Computed values

SiH3(NiPr2) adsorption complex on an isolated two-dimensional WSe2 single layer, coverage 0.66 per nm², intact
functional: ωB97M-V//r²SCAN+rVV10
remark: not checked against measurements
Ead (negative values indicate attraction to the surface): -0.66 eV

gaseous FeCl2(CO), name: carbonyldichloroiron
functional: ωB97M-V//ωB97X-D3(BJ)
energy of the relaxed cation relative to the cation at the neutral geometry: -0.24 eV
E(anion, optimized) − E(anion, neutral geometry): -0.68 eV

PZT 50/50 (Pb2ZrTiO6) (#160), W incorporated on the Ti sublattice
functional: r²SCAN with HSE06 band edges
remark: a charge may not be stable
ZPL (h⁺ capture at q = +1): 2.97 eV
relaxation energy E_rel (hole capture, initial charge +1): 0.75 eV
mean phonon energy ħω for hole capture at q = +1: 88 meV
lower bound on the HR factor for hole capture at charge +1: 8.5
classical hole capture barrier from the configuration coordinate diagram (initial charge +1): 1.64 eV
emission linewidth at 300 K for hole capture by the +1 charge state: 0.63 eV

bare (0001) surface of α-Al2O3, etch step CF4(g) → CF2 (on 1 O) + 2 F (each on 1 Al) (CF4 breaking its C-F bond), 1.37 nm² cell
functional: r²SCAN+rVV10
ΔE_ZPE for the barrier measured from the adsorbed state: -0.03 eV
ΔZPE of the transition state relative to the separated reactants: 0.00 eV
change in zero-point energy on adsorption, before reaction: 0.03 eV
ΔE_ZPE for the reaction, from isolated reactants to product: 0.00 eV